Simulation summary

* triclinic Be4Ni3Al5O16 (#2): HSE V/N 8.2 Å3/atom
* orthorhombic ZrNiCu (#63), nonmagnetic calculation: r²SCAN V/N 14.7 Å3/atom
* Rh2RuTe6 (Pnma): r2SCAN+rVV10 V/N 23.6 Å3/atom
* orthorhombic Ag5Au3Si2 (#51): r²SCAN V/N 18.0 Å3/atom
* triclinic Sn5C (#2): r²SCAN V/N 27.7 Å3/atom
* Cr2Cu5Ga3 (P21/m): r²SCAN V/N 12.8 Å3/atom
* tetragonal MgTiNb2 (#129), nonmagnetic calculation: r²SCAN V/N 18.6 Å3/atom
* Hf3P2S3 (C2/m), no spin: r2SCAN+rVV10 V/N 20.7 Å3/atom